Simulation summary

crystal	space group	case	theory	remark	result
Zn3CdS3Te	#156	at p = 1 GPa	r²SCAN	-	volume 22.8 Å³/atom
AuPtCa2	#123	-	HSE06	without LO-TO splitting	highest zone-center phonon 243 cm-1